Formula	System	Theory	Result
first intermediate in Ti–O bond rupture by aqueous HF2⁻ attack on a Ti(OH)3–OTi(OH)3 cluster representing TiO2	4 further explicit waters, etchant at 1 mol/L, a path on which the metal first binds the new group; at this point: with the bond whole and a new group other than water on the metal	ωB97M-V/SMD//B3LYP-D4	Ti-O Wiberg bond order (bond to the leaving group) 0.74; intrinsic atomic orbital charge on the central Ti 1.50 e; intrinsic atomic orbital charge on the leaving O -0.74 e; Ti-F Wiberg bond order (new bond) 0.64
the fourth transition state in the aqueous cleavage of the Ti-O bond of Ti(OH)F2-OTi(OH)3 (a cluster model of TiO2) by HF2⁻	3 further explicit waters, etchant at 1 mol/L, a path on which the metal first binds the new group; at this point: Ti-O breaks	ωB97M-V/SMD//B3LYP-D4	Ti-O Wiberg bond order (bond to the leaving group) 0.05; intrinsic atomic orbital charge on the central Ti 1.65 e; intrinsic atomic orbital charge on the leaving O -0.81 e
third activated complex of the reaction in which an aqueous HF2⁻ ion breaks the titanium–oxygen bond of the TiO2 model compound Ti(OH)3-OTi(OH)3	6 further explicit waters, etchant at 1 mol/L, a path on which the metal first binds the new group; at this point: Ti-O breaks	ωB97M-V/SMD//B3LYP-D4	Ti-O Wiberg bond order (bond to the leaving group) 0.05; intrinsic atomic orbital charge on the central Ti 1.44 e; intrinsic atomic orbital charge on the leaving O -0.68 e
TS1 for Ti–O bond cleavage in Ti(OH)3-OTi(OH)3 (TiO2 cluster model) by aqueous HF2⁻	no further explicit waters, etchant at 1 mol/L, a path on which the metal first binds the new group; at this point: Ti-F forms and H transfer	ωB97M-V/SMD//B3LYP-D4	Ti-O Wiberg bond order (bond to the leaving group) 0.91; intrinsic atomic orbital charge on the central Ti 1.50 e; intrinsic atomic orbital charge on the leaving O -0.77 e; Ti-F Wiberg bond order (forming bond) 0.09